First-principles data

Calculations on Bi1 P1 Pb4 S1 in I4mm, no. 107 (at 1 GPa) with optB86b-vdW (remark: doubtful) yield a density of states within about 0.2 eV of the Fermi level of 0.170 states/eV per atom.
With PBEsol, we obtain for Sc6In2ON in P4/mmm a density of states within about 0.2 eV of the Fermi level of 0.546 states/eV per atom, a shear modulus (Hill average) of 81.32 GPa, a Young's modulus (Hill average) of 196.1 GPa, an elastic constant C11 of 219.9 GPa, an elastic constant C12 of 57.02 GPa and an elastic constant C13 of 57.27 GPa.
With LDA, we obtain for Pd3In in Pm-3m (-0.8% uniaxial strain along [111]) a density of states within about 0.2 eV of the Fermi level of 0.849 states/eV per atom and a mean Fermi velocity of 3.429 10⁵ m/s.
With PBEsol, we obtain for B1 In1 P2 in P3m1, no. 156 ((0001)-plane biaxial strain: -0.75%) a density of states within about 0.2 eV of the Fermi level of 0.182 states/eV per atom, an energy relative to the unstrained cell of 1.199 meV/atom and a mean in-plane stress, positive in tension of -1.260 GPa.
Calculations on Ag4 In3 Sn3 in P3m1, no. 156 with LDA yield a density of states within about 0.2 eV of the Fermi level of 0.352 states/eV per atom.
Calculations on Si1 Ta1 Ti1 in P4/nmm, no. 129 (at the lattice parameters of ZrTiSi) with r2SCAN yield a density of states within about 0.2 eV of the Fermi level of 0.539 states/eV per atom.
With rev-vdW-DF2, we obtain for C2 Ge1 Si2 in R3m, no. 160 (at the lattice parameters of SnSi2C2) a density of states within about 0.2 eV of the Fermi level of 0.126 states/eV per atom.
Calculations on As4 Sc5 Se1 in Immm, no. 71 with MS0 yield a density of states within about 0.2 eV of the Fermi level of 0.189 states/eV per atom.
Calculations on Cu1 Mg2 Sr1 in Cmcm, no. 63 with LDA (remark: doubtful: the k-mesh, or the interpolation on it, may be too coarse) yield a density of states within about 0.2 eV of the Fermi level of 0.573 states/eV per atom.
Calculations on Cu1 Pd6 Sb2 in P-62m, no. 189 with PBEsol (remark: doubtful) yield a density of states within about 0.2 eV of the Fermi level of 0.505 states/eV per atom.
With r2SCAN-L, we obtain for F6 Hf1 Nb1 in Fm-3m, no. 225 ((111)-plane biaxial strain: +1%) a density of states within about 0.2 eV of the Fermi level of 1.381 states/eV per atom.
Calculations on Ag2 Cd1 Se2 Si1 Te2 in Fmm2, no. 42 ((001)-plane biaxial strain: -1%) with PBEsol yield a density of states within about 0.2 eV of the Fermi level of 0.033 states/eV per atom, an energy relative to the unstrained cell of 0.846 meV/atom and a mean in-plane stress, positive in tension of -0.468 GPa.